At the PBEsol level, Cs2ZrCl4Br2 (C2/m, No. 12) shows a ΔH_f of -1.99 eV per atom.